Computed values

We ran ωB97M-V//r2SCAN+rVV10 on RuCp2 adsorbed on hydroxylated tetragonal SrTiO3(001), SrO-ended, with 3.3 OH that bridge two Sr and 3.3 lattice OH per nm² (undissociated, 0.83 molecules/nm²) (remark: not checked against measurements; the real surface's reconstruction is left out; the surface is metastable, as it has a lower form) and found that its adsorption energy, defined as E(adsorbate/surface) − E(surface) − E(free adsorbate) is -0.86 eV.
We ran optB88-vdW//rev-vdW-DF2 on adsorbed I atom on F-precovered Ir(111), F precoverage 13.6 × 10¹⁴ cm⁻² (A = 1.03 nm²) (remark: the same calculation in rev-vdW-DF2 missed its lab check on clean surfaces) and found that its energy of adsorption (negative = exothermic) is -2.77 eV and its weakening of adsorption relative to the clean surface (positive if weaker) is 0.25 eV.
When H$_2$ on anatase TiO$_2$(101) with a fluorinated surface of 5.2 terminal F and 5.2 bridging F per nm² (undissociated, 0.86 molecules/nm²) is calculated with ωB97M-V//r2SCAN+rVV10 (remark: not checked against measurements), the adsorption energy, defined as E(adsorbate/surface) − E(surface) − E(free adsorbate) is -0.07 eV.
We ran r2SCAN+rVV10 on EtOH adsorbed on fluorinated α-Al2O3(1-102), with 8.2 terminal F and 8.2 bridging F per nm² (undissociated, 0.82 molecules/nm²) (remark: not checked against measurements; the surface is metastable, as it has a lower form; a bond of the surface opens) and found that its adsorption energy, defined as E(adsorbate/surface) − E(surface) − E(free adsorbate) is -2.35 eV.
We ran r2SCAN+rVV10 on ClF$_3$ adsorbed on monolayer WS$_2$ (freestanding) (undissociated, 0.72 molecules/nm²) (remark: not checked against measurements) and found that its adsorption energy, defined as E(adsorbate/surface) − E(surface) − E(free adsorbate) is -0.37 eV.
When CH$_3$CH(CH$_3$)OH on the (0001) surface of ruthenium precovered with 9.8 CO species per nm² (A = 1.02 nm²) is calculated with r2SCAN+rVV10//rev-vdW-DF2 (remark: the same calculation in rev-vdW-DF2 missed its lab check on clean surfaces), the energy of adsorption (negative = exothermic) is -1.25 eV and the weakening of adsorption relative to the clean surface (positive if weaker) is -0.14 eV.
We ran rev-vdW-DF2 on atomic I adsorbed on Al-terminated γ-TiAl(110) precovered with 7.3 I per nm² (1.37 nm² cell) (remark: this method missed its lab check on clean surfaces; the surface itself rearranges; the layer has a lower arrangement that the search missed; the search may have missed a lower arrangement of the layer; may include a further rebuilding of the surface) and found that its energy of adsorption (negative = exothermic) is -2.12 eV.
We ran rev-vdW-DF2//r2SCAN+rVV10 on C$_2$H$_2$ on clean monoclinic ZrO$_2$(-111) (undissociated, 0.75 molecules/nm²) and found that its adsorption energy, defined as E(adsorbate/surface) − E(surface) − E(free adsorbate) is -0.92 eV.
We ran r2SCAN+rVV10//rev-vdW-DF2 on the HCN adsorbate on the silicon-terminated (10-12) face of NbSi$_2$ already covered by 3.9 additional silicon atoms per square nanometer (A = 1.53 nm²) (remark: the same calculation in rev-vdW-DF2 missed its lab check on clean surfaces; the search may have missed a lower arrangement of the layer) and found that its energy of adsorption (negative = exothermic) is -1.69 eV.
When Si$_2$H$_6$ adsorbate on Co/Si-terminated CoSi(100) with a preadsorbed Me-amd density of 3.2 nm⁻² (1.56 nm² cell, Me-amd: N,N'-dimethylacetamidinate) is calculated with optB88-vdW//rev-vdW-DF2 (remark: the same calculation in rev-vdW-DF2 missed its lab check on clean surfaces; it may split as it lands; the layer has a lower arrangement that the search missed), the energy of adsorption (negative = exothermic) is -0.81 eV.
When pyrrole adsorbed on bare monoclinic HfO2(-111) (undissociated, 0.76 molecules/nm²) is calculated with ωB97M-V//r2SCAN+rVV10, the adsorption energy, defined as E(adsorbate/surface) − E(surface) − E(free adsorbate) is -1.39 eV.
We ran ωB97M-V//r2SCAN+rVV10 on O3 adsorbed on bare β-Si3N4(10-10) (coverage 0.76 per nm², intact) (remark: not checked against measurements; a bond of the surface opens) and found that its adsorption energy, defined as E(adsorbate/surface) − E(surface) − E(free adsorbate) is -6.97 eV.
We ran ωB97M-V//r2SCAN+rVV10 on RuCp2 adsorbed on bare rutile GeO2(110) (undissociated, 0.93 molecules/nm²) (remark: not checked against measurements; depends on the slab's thickness) and found that its adsorption energy, defined as E(adsorbate/surface) − E(surface) − E(free adsorbate) is -1.07 eV.
We ran rev-vdW-DF2//r2SCAN+rVV10 on acetylacetone (enol) adsorbed on AlN(10-10), with one OH on each top Al and one H on each top N (undissociated, 1.08 molecules/nm²) (remark: not checked against measurements; the surface is metastable, as it has a lower form) and found that its adsorption energy, defined as E(adsorbate/surface) − E(surface) − E(free adsorbate) is -0.56 eV.
When atomic I adsorbed on Si-terminated MnP-type RhSi(011) (axes b < a < c) precovered with 8.8 I per nm² (1.58 nm² cell) is calculated with optB88-vdW//rev-vdW-DF2 (remark: the same calculation in rev-vdW-DF2 missed its lab check on clean surfaces; the layer rearranges into a higher form than its reference, and a lower one may exist), the energy of adsorption (negative = exothermic) is -1.04 eV and the weakening of adsorption relative to the clean surface (positive if weaker) is 1.50 eV.
When TiCpCl3 adsorbed on Si-terminated C54-TiSi2(111) precovered with 8.8 Si per nm² (A = 1.82 nm²) is calculated with optB88-vdW//rev-vdW-DF2 (remark: the same calculation in rev-vdW-DF2 missed its lab check on clean surfaces; the search may have missed a lower arrangement of the layer), the energy of adsorption (negative = exothermic) is -0.82 eV.
We ran r2SCAN+rVV10//rev-vdW-DF2 on CH$_3$/Si-terminated CoSi$_2$(111) with an Cl precoverage of 9.9 nm⁻² (A = 1.12 nm²) (remark: the same calculation in rev-vdW-DF2 missed its lab check on clean surfaces; the surface itself rearranges; the layer rearranges into a higher form than its reference, and a lower one may exist; an adsorbed state may be short-lived; the layer has a lower arrangement that the search missed; may include a further rebuilding of the surface) and found that its energy of adsorption (negative = exothermic) is -1.02 eV and its weakening of adsorption relative to the clean surface (positive if weaker) is 1.32 eV.
We ran rev-vdW-DF2 on Al(CH$_3$)$_3$/Al-terminated RuAl(100) with an F precoverage of 13.0 nm⁻² (A = 1.07 nm²) (remark: this method missed its lab check on clean surfaces; the surface itself rearranges; the layer rearranges into a higher form than its reference, and a lower one may exist) and found that its energy of adsorption (negative = exothermic) is -1.16 eV.
We ran ωB97M-V//r2SCAN+rVV10 on SF$_6$ on an isolated h-BN monolayer (no support) (undissociated, 0.74 molecules/nm²) (remark: not checked against measurements) and found that its adsorption energy, defined as E(adsorbate/surface) − E(surface) − E(free adsorbate) is -0.25 eV.
We ran ωB97M-V//r2SCAN+rVV10 on octafluorocyclobutane adsorbed on Si(111), with one Cl on each top Si atom (coverage 0.87 per nm², intact) (remark: not checked against measurements) and found that its adsorption energy, defined as E(adsorbate/surface) − E(surface) − E(free adsorbate) is -0.28 eV.
When W(CO)6 adsorbed on bare rutile SnO2(110) (coverage 0.78 per nm², intact) is calculated with rev-vdW-DF2//r2SCAN+rVV10 (remark: not checked against measurements; depends on the slab's thickness), the adsorption energy, defined as E(adsorbate/surface) − E(surface) − E(free adsorbate) is -0.79 eV.
We ran r2SCAN+rVV10 in VASP on CF2 adsorbed on GaN(10-10), with one F on each top Ga and one H on each top N (coverage 1.01 per nm², intact) (remark: not checked against measurements; at best metastable, as a reacted form is lower in r2SCAN+rVV10; a bond of the surface opens) and found that its adsorption energy, defined as E(adsorbate/surface) − E(surface) − E(free adsorbate) is -1.15 eV.
We ran ωB97M-V//r2SCAN+rVV10 on BCl3 adsorbed on fluorinated MgO(111), with 13.1 bridging F per nm² (coverage 1.09 per nm², intact) (remark: not checked against measurements) and found that its adsorption energy, defined as E(adsorbate/surface) − E(surface) − E(free adsorbate) is -0.33 eV.
We ran ωB97M-V//r2SCAN+rVV10 on C$_2$H$_4$ adsorbed at a hydroxylated β-Ga$_2$O$_3$(010) surface with 5.8 singly coordinated and 5.8 bridging OH per nm² (undissociated, 0.73 molecules/nm²) (remark: not checked against measurements) and found that its adsorption energy, defined as E(adsorbate/surface) − E(surface) − E(free adsorbate) is -0.41 eV.
We ran optB88-vdW//rev-vdW-DF2 on AlI adsorbed on Al/Rh-terminated RhAl(110) precovered with 13.8 F per nm² (1.01 nm² cell) (remark: the same calculation in rev-vdW-DF2 missed its lab check on clean surfaces; the surface itself rearranges; the layer rearranges into a lower form than its reference; an adsorbed state may be short-lived; may include a further rebuilding of the surface; the layer is metastable) and found that its energy of adsorption (negative = exothermic) is -4.03 eV and its weakening of adsorption relative to the clean surface (positive if weaker) is -0.99 eV.
When HfCp(NMe2)3 adsorbed on bare GaAs(110) (undissociated, 0.74 molecules/nm²) is calculated with ωB97M-V//r2SCAN+rVV10 (remark: the same calculation in r2SCAN+rVV10 missed its lab check), the adsorption energy, defined as E(adsorbate/surface) − E(surface) − E(free adsorbate) is -1.62 eV.
When SiMe2(NMe2)2 adsorbed on bare TiN(111), ending in Ti (coverage 1.08 per nm², intact) is calculated with vdW-DF2 (remark: the same calculation in r2SCAN+rVV10 missed its lab check; at best metastable, as a reacted form is lower in r2SCAN+rVV10), the adsorption energy, defined as E(adsorbate/surface) − E(surface) − E(free adsorbate) is -0.71 eV.
We ran r2SCAN+rVV10 on CH$_4$ on Si-H-terminated α-cristobalite SiO$_2$(101) (4.9 Si-H per nm²) (undissociated, 0.61 molecules/nm²) (remark: not checked against measurements) and found that its adsorption energy, defined as E(adsorbate/surface) − E(surface) − E(free adsorbate) is -0.14 eV.
When MoH2Cp2 adsorbed on Mo(110) precovered with 6.8 O per nm² (A = 1.75 nm²) is calculated with RPBE//rev-vdW-DF2 (remark: the same calculation in rev-vdW-DF2 missed its lab check on clean surfaces; an adsorbate's ring lies on the surface, and has nearly left its metal), the energy of adsorption (negative = exothermic) is -1.47 eV.
We ran rev-vdW-DF2 on CH$_3$CHCH$_2$* on ScSi(010) (Sc/Si termination, cell with c < a < b) (remark: this method missed its lab check) and found that its energy of adsorption (negative = exothermic) is -0.81 eV and its reaction energy of formation from gaseous CH$_4$ and gaseous H$_2$ is 2.02 eV.
When Al(N(CH3)2)I2 adsorbed on Al/Cu-terminated η2-CuAl(001) (axes b < c < a) is calculated with r2SCAN+rVV10//rev-vdW-DF2 (remark: the same calculation in rev-vdW-DF2 missed its lab check), the energy of adsorption (negative = exothermic) is -2.98 eV and the energy of formation from Al(s), CH$_4$(g), NH$_3$(g), HI(g) and H$_2$(g) is -3.15 eV.
We ran optB88-vdW//rev-vdW-DF2 on SiH$_3$Cl on Si-terminated tetragonal WSi$_2$(112) in the presence of preadsorbed fluorine (12.1 × 10¹⁴ atoms/cm²) (A = 1.24 nm²) (remark: the same calculation in rev-vdW-DF2 missed its lab check on clean surfaces; the surface itself rearranges; an adsorbed state may be short-lived; the layer has a lower arrangement that the search missed; the search may have missed a lower arrangement of the layer; may include a further rebuilding of the surface) and found that its energy of adsorption (negative = exothermic) is -0.45 eV and its weakening of adsorption relative to the clean surface (positive if weaker) is -0.06 eV.